Computed values

bare TiN(100) surface, reaction MoOF4 → MoF4* + O*, 1.16 nm² cell / r2SCAN+rVV10 / atoms-in-molecules (AIM) charge of the reacting Ti atom at the transition state 1.97 e / atoms-in-molecules (AIM) charge of the reacting Mo atom at the transition state 1.88 e / atoms-in-molecules (AIM) charge of the reacting O atom at the transition state -1.10 e
bare C54-TiSi2(001) slab, reaction SiMe2(NMe2)2 → SiMe2(NMe2)* + NMe2* (with further changes of bonds; SiMe2(NMe2)2 = bis(dimethylamino)dimethylsilane), 1.57 nm² cell / r2SCAN+rVV10 (remark: other bonds change too; the slab has a lower form) / atoms-in-molecules (AIM) charge of the reacting Ti atom at the transition state 1.40 e / atoms-in-molecules (AIM) charge of the reacting Si atom at the transition state 2.45 e / atoms-in-molecules (AIM) charge of the reacting N atom at the transition state -1.36 e
amorphous TiO2 with 4.1 OH per nm², reaction C5H7O2* + H* → Hacac at a full inhibitor layer of acetylacetone (enol) (bound by Hacac + OH* → C5H7O2* + H2O; 2.0 per nm²), 1.46 nm² cell / r2SCAN+rVV10 (remark: one patch of a glass that a learned potential made) / atoms-in-molecules (AIM) charge of the reacting Ti atom at the transition state 2.33 e / atoms-in-molecules (AIM) charge of the reacting H atom at the transition state 0.66 e